amorphous SiO2 with 2.1 OSiMe3 and 2.1 OH per nm², with adsorbed CO, coverage 0.69 per nm², reacted: C2H3O (with CH3 from the surface, on Si)
functional: HSE06-D3//r2SCAN+rVV10
remark: not checked against measurements; one small patch, and a learned potential made the glass; the surface is metastable, as it has a lower form; other products may be lower
reactive adsorption energy E_ads vs. gas-phase adsorbate (more negative = stronger binding): -0.28 eV

InMe3 adsorbed on Si(100)-(2×1), with one H on each dimer atom, coverage 0.85 per nm², reacted: split into InCH3 (on Si) and 2 × CH3 (on Si), 2 In-C bonds opened
functional: rev-vdW-DF2//r2SCAN+rVV10
remark: not checked against measurements; other products may be lower
reactive adsorption energy E_ads vs. gas-phase adsorbate (more negative = stronger binding): -1.36 eV

SiF4 on Mo(110) bearing a (2×1) half layer of O at threefold sites, coverage 0.89 per nm², reacted: split into SiF3 (on O) and F (on Mo), 1 Si-F bond opened
functional: vdW-DF2
remark: not checked against measurements; other products may be lower
reactive adsorption energy E_ads vs. gas-phase adsorbate (more negative = stronger binding): -0.53 eV

SiHCl3 adsorbed on Ir(111), with a quarter layer of O in fcc hollows (2×2), coverage 0.98 per nm², reacted: split into SiCl2 (on Ir and O), H (on O) and Cl (on Ir), 1 Si-H and 1 Si-Cl bonds opened
functional: r2SCAN+rVV10
remark: not checked against measurements; other products may be lower
reactive adsorption energy E_ads vs. gas-phase adsorbate (more negative = stronger binding): -3.18 eV

CH2 adsorbed on the hydroxylated anatase TiO2 (001) surface (4.7 terminal OH nm⁻²), coverage 0.78 per nm², reacted: CH3 (with H from the surface, on O)
functional: r2SCAN+rVV10
remark: not checked against measurements; the real surface's reconstruction is left out; other products may be lower
reactive adsorption energy E_ads vs. gas-phase adsorbate (more negative = stronger binding): -3.57 eV

AlHMe2 adsorbed on bare α-Al2O3(0001), coverage 0.73 per nm², reacted: split into AlCH3 (on O), H (on Al) and CH3 (on Al), 1 Al-H and 1 Al-C bonds opened
functional: rev-vdW-DF2//r2SCAN+rVV10
remark: not checked against measurements; counts from the monomer, though the vapour can be largely dimers
reactive adsorption energy E_ads vs. gas-phase adsorbate (more negative = stronger binding): -4.12 eV

Hf(NEt2)4 adsorbed on hydroxylated monoclinic HfO2(-111), with 2.3 terminal OH and 2.3 bridging OH per nm², coverage 0.57 per nm², reacted: HfC16H41N4 (with H from the surface, on O)
functional: HSE06-D3//r2SCAN+rVV10
remark: not checked against measurements; other products may be lower
reactive adsorption energy E_ads vs. gas-phase adsorbate (more negative = stronger binding): -2.42 eV

TaF5 adsorption complex on clean W(110), coverage 0.88 per nm², reacted: split into TaF4 (on W) and F (on W), 1 Ta-F bond opened
functional: vdW-DF2
remark: the same calculation in r2SCAN+rVV10 missed its lab check; counts from the monomer, though the vapour can be largely dimers; other products may be lower
reactive adsorption energy E_ads vs. gas-phase adsorbate (more negative = stronger binding): -1.78 eV

InMe3 adsorbed on bare Al(111), coverage 0.91 per nm², reacted: split into InC2H6 (on Al) and CH3 (on Al), 1 In-C bond opened
functional: r2SCAN+rVV10
remark: this method missed its lab check; other products may be lower
reactive adsorption energy E_ads vs. gas-phase adsorbate (more negative = stronger binding): -1.15 eV